Computed values

PET-OMat-S (machine-learned potential) predicts that Y$_2$Sc$_3$InAs$_6$ (Cm) has an energy of formation of -1.1 eV/atom.
LDA predicts that Mg$_2$CdZnO$_4$ (P3m1) has an energy of formation of -2.0 eV/atom.
PBE+D3(BJ) predicts that W$_4$S$_5$Se$_3$ (Pm) has an energy of formation of -0.8 eV/atom.
MACE-MPA-0 (machine-learned potential) predicts that BaSrHf₂O₆ (P4/mmm) has an energy of formation of -3.5 eV/atom.
GGA-PBEsol gives AgCuSn$_2$ (P3m1) an energy of formation of 0.2 eV/atom.
GGA-PBE predicts that YNi$_2$P$_2$ (I4/mmm) has an energy of formation of -1.0 eV/atom.
GGA-PBEsol gives Ruddlesden-Popper distrontium stannate (I4/mmm) an energy of formation of -2.5 eV/atom.
GGA-PBEsol predicts that Sn$_2$GeSiO$_8$ (I$\bar{4}$) (remark: doubtful: it includes the strain energy of another functional's geometry) has an energy of formation of -1.8 eV/atom.
GGA-PBE predicts that Ti$_3$Ni$_4$ (R$\bar{3}$) has an energy of formation of -0.4 eV/atom.
GGA-PBEsol predicts that wurtzite MgO (P63mc) has an energy of formation of -2.7 eV/atom. Experiment gives MgO (Fm-3m) a formation enthalpy of -601.6 kJ/mol (298 K, microcrystal).
GGA-PBEsol predicts that LiScS$_2$ (R$\bar{3}$m) has an energy of formation of -1.8 eV/atom.
rev-vdW-DF2 gives Sn8SSe5Te2 (Pm) an energy of formation of -0.4 eV/atom.
MACE-MPA-0+D3(BJ) (machine-learned potential) predicts that PbSiCl$_6$ (P312) has an energy of formation of -1.2 eV/atom.
PET-OMAD-S+D3(BJ) (machine-learned potential) gives Al$_2$TeSe (R3m) an energy of formation of -0.4 eV/atom.
PW91 predicts that Ag$_9$InGaBi (P3m1) (remark: doubtful: it includes the strain energy of another functional's geometry) has an energy of formation of 0.0 eV/atom.
GGA-PBE predicts that LiMg$_2$Ag (Fm$\bar{3}$m) has an energy of formation of -0.2 eV/atom.